Compound; Symmetry; Case; Functional; Result
HfMoN2; P-6m2; -3% uniaxial strain along [1-100]; r2SCAN meta-GGA; "density of states within about 0.2 eV of the Fermi level 0.214 states/eV per atom; mean Fermi velocity 2.970 10⁵ m/s"
CoNiSi; P3m1, No. 156; -; GGA-PBEsol; density of states within about 0.2 eV of the Fermi level 0.720 states/eV per atom